Computed values

Calculations on Ca₂Si₂AsP₃ in No. 35 with r2SCAN meta-GGA yield a volume of 24.4 Å³/atom.

Measurements on NiWO4 (P2/c) find a band gap of 2.97 eV (wolframite). Calculations on NiWO4 in P2/c with HSE06 hybrid DFT yield a computed band gap of 3.95 eV.

Calculations on Ti₄SiC₂ in No. 194 with r2SCAN meta-GGA yield a net moment of 0.00 μB/atom.

With r2SCAN meta-GGA, we obtain for Ca₂PdSi in No. 38 a shear modulus of 17 GPa and a Young's modulus of 46 GPa.